First-principles data

r2SCAN predicts that the zinc indium fluoride ZnInF3 [Pm-3m] has a ρ of 5.65 g/cm³ and a cohesion energy of 3.54 eV atom⁻¹. r²SCAN+rVV10 gives Pt2InGaAl intermetallic [P3m1] a calculated Eg of 0.00 eV. r²SCAN, with faces that PET-OMat relaxed and DFT didn't gives U3Ni3Bi4 intermetallic [I-43d] (face: (1 0 0)) a formation energy of a 5 nm nanoparticle (slabs relaxed with an MLIP only) of -0.198 eV atom⁻¹. r²SCAN+U predicts that the titanium vanadium oxide TiV2O6 [Cm] has a formation energy of -2.65 eV atom⁻¹.